First-principles data

compound; symmetry; case; theory; remark; result
InAl3P4; P-43m; point defect Ni_Al, ordered alloy; r2SCAN with HSE06 band edges; this method missed its lab check on levels; "zero-phonon transition energy for electron capture by the q = 0 defect 1.40 eV; Franck–Condon relaxation energy on electron trapping by the 0 charge state 0.21 eV; mean phonon energy of the q → q − 1 electron-capture transition with q = 0 31 meV; Huang–Rhys factor (lower bound) for electron capture in the 0 charge state 6.8; classical NMP barrier (e⁻ capture, initial charge state 0) 1.67 eV; luminescence band width at 300 K for capture of an electron by the defect with charge 0 0.26 eV"
Pb2ZrTiO6; R3m; point defect Co_Zr; hybrid DFT (HSE06); this method missed its lab check on levels; "zero-phonon transition energy for electron capture by the q = -1 defect 2.63 eV; Franck–Condon relaxation energy on electron trapping by the -1 charge state 1.11 eV; mean phonon energy of the q → q − 1 electron-capture transition with q = -1 66 meV; classical NMP barrier (e⁻ capture, initial charge state -1) 0.52 eV; photoluminescence peak energy for radiative recombination of a conduction-band electron with the defect in charge state -1 1.52 eV; luminescence band width at 300 K for capture of an electron by the defect with charge -1 0.69 eV"
tetragonal perovskite BaTiO3; -; point defect Pt_i; hybrid DFT (HSE06); "the perfect host is probably unstable at 0 K; a lower state may be missing; this method missed its lab check on levels"; "zero-phonon transition energy for electron capture by the q = +3 defect 2.85 eV; Franck–Condon relaxation energy on electron trapping by the +3 charge state 1.02 eV; mean phonon energy of the q → q − 1 electron-capture transition with q = +3 77 meV; Huang–Rhys factor (lower bound) for electron capture in the +3 charge state 13.3; classical NMP barrier (e⁻ capture, initial charge state +3) 0.81 eV; photoluminescence peak energy for radiative recombination of a conduction-band electron with the defect in charge state +3 1.82 eV"
Al2SbAs; P-4m2; point defect Fe_Al, ordered alloy; r2SCAN+rVV10 with HSE06 band edges; this method missed its lab check on levels; "zero-phonon energy for hole capture at a centre of charge -1 0.87 eV; lattice relaxation energy for hole capture by the -1 charge state 0.07 eV; emission bandwidth at 300 K for hole capture by a center of charge -1 0.14 eV"
GaAl3P4; P-43m; Ag on Ga's site, an ordered alloy; hybrid DFT (HSE06); -; "zero-phonon transition energy for electron capture by the q = -1 defect 1.09 eV; Franck–Condon relaxation energy on electron trapping by the -1 charge state 0.18 eV; mean phonon energy of the q → q − 1 electron-capture transition with q = -1 38 meV; Huang–Rhys factor (lower bound) for electron capture in the -1 charge state 4.8; classical NMP barrier (e⁻ capture, initial charge state -1) 1.13 eV; photoluminescence peak energy for radiative recombination of a conduction-band electron with the defect in charge state -1 0.91 eV"
Ga3AlP4; P-43m; point defect Ca_Al, ordered alloy; hybrid DFT (HSE06); "not converged with the cell's size; not checked against measurements"; "zero-phonon transition energy for electron capture by the q = 0 defect 2.00 eV; Franck–Condon relaxation energy on electron trapping by the 0 charge state 0.25 eV; mean phonon energy of the q → q − 1 electron-capture transition with q = 0 27 meV; Huang–Rhys factor (lower bound) for electron capture in the 0 charge state 9.4; classical NMP barrier (e⁻ capture, initial charge state 0) 3.04 eV; photoluminescence peak energy for radiative recombination of a conduction-band electron with the defect in charge state 0 1.75 eV"
InAl3As4; P-43m; point defect Cr_Al, ordered alloy; r2SCAN with HSE06 band edges; this method missed its lab check on levels; "zero-phonon energy for hole capture at a centre of charge -1 1.20 eV; lattice relaxation energy for hole capture by the -1 charge state 0.15 eV; mean phonon energy Eph for capture of a hole by the -1 charge state 26 meV; HR factor S, lower limit (h⁺ capture, charge state -1) 5.9; classical barrier ΔEb for non-radiative hole capture in the -1 charge state 1.82 eV; emission bandwidth at 300 K for hole capture by a center of charge -1 0.22 eV"
luzonite Ga3AlAs4; P-43m; point defect Ta_Ga, ordered alloy; DD-RSH-CAM; -; "zero-phonon transition energy for electron capture by the q = +1 defect 1.17 eV; Franck–Condon relaxation energy on electron trapping by the +1 charge state 0.11 eV; mean phonon energy of the q → q − 1 electron-capture transition with q = +1 30 meV; Huang–Rhys factor (lower bound) for electron capture in the +1 charge state 3.6; classical NMP barrier (e⁻ capture, initial charge state +1) 2.57 eV; photoluminescence peak energy for radiative recombination of a conduction-band electron with the defect in charge state +1 1.06 eV"
zircon-type ZrSiO4; -; point defect Ir_Si; r2SCAN with HSE06 band edges; -; "zero-phonon energy for hole capture at a centre of charge -1 3.87 eV; lattice relaxation energy for hole capture by the -1 charge state 0.75 eV; mean phonon energy Eph for capture of a hole by the -1 charge state 82 meV; HR factor S, lower limit (h⁺ capture, charge state -1) 9.1; classical barrier ΔEb for non-radiative hole capture in the -1 charge state 3.25 eV; emission bandwidth at 300 K for hole capture by a center of charge -1 0.61 eV"
diamond (C); -; point defect Ag_i; DD-RSH-CAM; "a lower state may be missing; not converged with the cell's size; this method missed its lab check on levels"; "zero-phonon energy for hole capture at a centre of charge -1 3.05 eV; lattice relaxation energy for hole capture by the -1 charge state 0.19 eV; mean phonon energy Eph for capture of a hole by the -1 charge state 78 meV; HR factor S, lower limit (h⁺ capture, charge state -1) 2.4; classical barrier ΔEb for non-radiative hole capture in the -1 charge state 10.99 eV; PL band maximum ħω_max for radiative capture of a VBM hole in charge state -1 2.86 eV"
2H-MoTe2; -; point defect Bi_Mo; hybrid DFT (HSE06); this method missed its lab check on levels; "zero-phonon transition energy for electron capture by the q = 0 defect 0.66 eV; Franck–Condon relaxation energy on electron trapping by the 0 charge state 0.02 eV; photoluminescence peak energy for radiative recombination of a conduction-band electron with the defect in charge state 0 0.64 eV; luminescence band width at 300 K for capture of an electron by the defect with charge 0 0.07 eV"
Al7BN8; Cm; Ru on Al's site, an ordered alloy, on the 4b site with 4 N neighbours at a mean 1.90 Å; hybrid DFT (HSE06); -; "zero-phonon transition energy for electron capture by the q = +1 defect 2.75 eV; Franck–Condon relaxation energy on electron trapping by the +1 charge state 0.90 eV; mean phonon energy of the q → q − 1 electron-capture transition with q = +1 82 meV; Huang–Rhys factor (lower bound) for electron capture in the +1 charge state 11.0; classical NMP barrier (e⁻ capture, initial charge state +1) 0.95 eV; photoluminescence peak energy for radiative recombination of a conduction-band electron with the defect in charge state +1 1.85 eV"
Si2CN4; Aea2; Ir on C's site; hybrid DFT (HSE06); -; "zero-phonon transition energy for electron capture by the q = 0 defect 3.42 eV; Franck–Condon relaxation energy on electron trapping by the 0 charge state 0.93 eV; photoluminescence peak energy for radiative recombination of a conduction-band electron with the defect in charge state 0 2.48 eV; luminescence band width at 300 K for capture of an electron by the defect with charge 0 0.70 eV"
CuAu-ordered GaAlAs2; P-4m2; point defect Ba_Al, ordered alloy; hybrid DFT (HSE06); not checked against measurements; "zero-phonon transition energy for electron capture by the q = 0 defect 1.10 eV; Franck–Condon relaxation energy on electron trapping by the 0 charge state 0.32 eV; mean phonon energy of the q → q − 1 electron-capture transition with q = 0 18 meV; classical NMP barrier (e⁻ capture, initial charge state 0) 0.48 eV; photoluminescence peak energy for radiative recombination of a conduction-band electron with the defect in charge state 0 0.78 eV; luminescence band width at 300 K for capture of an electron by the defect with charge 0 0.31 eV"
zinc-blende ZnS; -; point defect C_S; hybrid DFT (HSE06); -; "zero-phonon energy for hole capture at a centre of charge -2 1.95 eV; lattice relaxation energy for hole capture by the -2 charge state 0.48 eV; mean phonon energy Eph for capture of a hole by the -2 charge state 36 meV; HR factor S, lower limit (h⁺ capture, charge state -2) 13.3; classical barrier ΔEb for non-radiative hole capture in the -2 charge state 1.13 eV; PL band maximum ħω_max for radiative capture of a VBM hole in charge state -2 1.47 eV"
ferroelectric LiTaO3; R3c; point defect Ru_i; DD-RSH-CAM; "a lower state may be missing; this method missed its lab check on levels"; "zero-phonon transition energy for electron capture by the q = +4 defect 3.55 eV; Franck–Condon relaxation energy on electron trapping by the +4 charge state 0.96 eV; mean phonon energy of the q → q − 1 electron-capture transition with q = +4 78 meV; Huang–Rhys factor (lower bound) for electron capture in the +4 charge state 12.3; classical NMP barrier (e⁻ capture, initial charge state +4) 1.73 eV; photoluminescence peak energy for radiative recombination of a conduction-band electron with the defect in charge state +4 2.58 eV"
MgZnSe2; P-4m2; point defect Ta_Zn, ordered alloy; hybrid DFT (HSE06); -; "zero-phonon transition energy for electron capture by the q = +2 defect 1.73 eV; Franck–Condon relaxation energy on electron trapping by the +2 charge state 0.36 eV; mean phonon energy of the q → q − 1 electron-capture transition with q = +2 30 meV; Huang–Rhys factor (lower bound) for electron capture in the +2 charge state 12.2; classical NMP barrier (e⁻ capture, initial charge state +2) 1.29 eV; photoluminescence peak energy for radiative recombination of a conduction-band electron with the defect in charge state +2 1.37 eV"
HfO2; P4_2/nmc; point defect Ba_Hf; r2SCAN with HSE06 band edges; -; "zero-phonon transition energy for electron capture by the q = 0 defect 4.47 eV; Franck–Condon relaxation energy on electron trapping by the 0 charge state 3.35 eV; mean phonon energy of the q → q − 1 electron-capture transition with q = 0 81 meV; Huang–Rhys factor (lower bound) for electron capture in the 0 charge state 41.1; classical NMP barrier (e⁻ capture, initial charge state 0) 0.09 eV"
InAlP2; P-4m2; point defect Na_In; DD-RSH-CAM; -; "zero-phonon transition energy for electron capture by the q = -1 defect 1.41 eV; Franck–Condon relaxation energy on electron trapping by the -1 charge state 0.20 eV; mean phonon energy of the q → q − 1 electron-capture transition with q = -1 35 meV; Huang–Rhys factor (lower bound) for electron capture in the -1 charge state 5.7; classical NMP barrier (e⁻ capture, initial charge state -1) 1.86 eV; photoluminescence peak energy for radiative recombination of a conduction-band electron with the defect in charge state -1 1.21 eV"
InAl7N8; Cm; point defect Mn_In, ordered alloy; r2SCAN with HSE06 band edges; this method missed its lab check on levels; "zero-phonon energy for hole capture at a centre of charge -1 2.60 eV; lattice relaxation energy for hole capture by the -1 charge state 0.69 eV; mean phonon energy Eph for capture of a hole by the -1 charge state 75 meV; HR factor S, lower limit (h⁺ capture, charge state -1) 9.3; classical barrier ΔEb for non-radiative hole capture in the -1 charge state 1.32 eV; emission bandwidth at 300 K for hole capture by a center of charge -1 0.57 eV"
MgZnO2; Pmc2_1; point defect Ba_Mg, ordered alloy; DD-RSH-CAM; -; "zero-phonon transition energy for electron capture by the q = +1 defect 4.01 eV; Franck–Condon relaxation energy on electron trapping by the +1 charge state 1.15 eV; mean phonon energy of the q → q − 1 electron-capture transition with q = +1 49 meV; Huang–Rhys factor (lower bound) for electron capture in the +1 charge state 23.2; classical NMP barrier (e⁻ capture, initial charge state +1) 1.79 eV; photoluminescence peak energy for radiative recombination of a conduction-band electron with the defect in charge state +1 2.86 eV"
Al4Sb3As; P-43m; Zr on Al's site, an ordered alloy; hybrid DFT (HSE06); this method missed its lab check on levels; "zero-phonon energy for hole capture at a centre of charge 0 0.85 eV; lattice relaxation energy for hole capture by the 0 charge state 0.10 eV; PL band maximum ħω_max for radiative capture of a VBM hole in charge state 0 0.75 eV; emission bandwidth at 300 K for hole capture by a center of charge 0 0.17 eV"
tetragonal PbTiO3; P4mm; Pd on Ti's site; r2SCAN with HSE06 band edges; -; "zero-phonon transition energy for electron capture by the q = -1 defect 1.70 eV; Franck–Condon relaxation energy on electron trapping by the -1 charge state 1.09 eV; mean phonon energy of the q → q − 1 electron-capture transition with q = -1 50 meV; Huang–Rhys factor (lower bound) for electron capture in the -1 charge state 21.8; classical NMP barrier (e⁻ capture, initial charge state -1) 0.09 eV"
B-Nb2O5; -; substitutional vanadium on the Nb site; hybrid DFT (HSE06); this method missed its lab check on levels; "zero-phonon energy for hole capture at a centre of charge -1 2.38 eV; lattice relaxation energy for hole capture by the -1 charge state 1.12 eV; mean phonon energy Eph for capture of a hole by the -1 charge state 82 meV; HR factor S, lower limit (h⁺ capture, charge state -1) 13.6; classical barrier ΔEb for non-radiative hole capture in the -1 charge state 0.36 eV; PL band maximum ħω_max for radiative capture of a VBM hole in charge state -1 1.27 eV"